Calculated properties

Formula & Symmetry & Functional & Result \\
\hline
LiCrAsO & Pmma & DFT (r2SCAN) & site moments (Cr) 1.89 μB; site moments (As) -0.23 μB; site moments (O) 0.03 μB \\
FePd$_2$Pt & P4/mmm & DFT (r2SCAN) & site moments (Fe) 3.56 μB; site moments (Pd) 0.38 μB; site moments (Pt) 0.44 μB \\
Co$_8$Pt & I4/mmm & DFT (r2SCAN) & site moments (Pt) 0.37 μB \\
HfCoNiIn & F-43m & DFT (r2SCAN) & site moments (Hf) -0.04 μB; site moments (Co) 1.55 μB; site moments (Ni) 0.54 μB \\
Sr$_4$SbAsN & Cmcm & r²SCAN+rVV10 & site moments (N) 0.41 μB \\
TiSbSe$_3$ & Pnma & r²SCAN+rVV10 & site moments (Ti) 0.78 μB; site moments (Sb) 0.03 μB \\
Ba$_4$Y$_2$Cu$_5$PdO$_{14}$ & Fmmm & r²SCAN+U & site moments (Pd) 0.40 μB \\
Ba5Ga2 & Ibam & DFT (r2SCAN) & site moments (Ga) -0.13 μB \\
WNi$_4$Pt$_4$ & I4/mmm & DFT (r2SCAN) & site moments (W) -0.12 μB; site moments (Ni) 0.53 μB; site moments (Pt) 0.08 μB \\
NiMnSe$_4$ & P2/m & r²SCAN+rVV10 & site moments (Ni) 0.25 μB; site moments (Mn) 3.26 μB \\
BaSr$_2$CrF$_8$ & P$\bar{1}$ & r²SCAN+U & site moments (Cr) 3.09 μB \\
monoclinic Cs2Sc2US6 & C2/m & r²SCAN+rVV10 & site moments (U) 1.89 μB \\